Calculated properties

[HSE06 hybrid DFT] FeGaGe (Fddd, orthorhombic), Sn-for-Ge substitution, 25% Sn doping: density of states within about 0.4 eV of the Fermi energy = 0.329 states/eV per atom, electron spin polarization in an energy window around E_F = -3.60 %, net spin magnetisation per cell = 10.46 Bohr magnetons, largest local spin magnetic moment μ_spin = 2.963 Bohr magnetons
[r2SCAN+D3(BJ)] Hf3SSe2Te3 (R3, rhombohedral), two-dimensional structure, 2L: E_vac − E_CBM = 4.74 eV
[DFT (PBEsol)] Pt4Ni5PdCu2 (I4mm, tetragonal): E_f = -0.04 eV/atom
[AM05] orthorhombic barium vanadium sulfide(110) surface, t_film = 23.0 Å: density of states within about 0.2 eV of the Fermi energy = 0.627 states/eV per atom, electron spin polarization in an energy window around E_F = 76.76 %, largest local spin magnetic moment μ_spin = 0.569 Bohr magnetons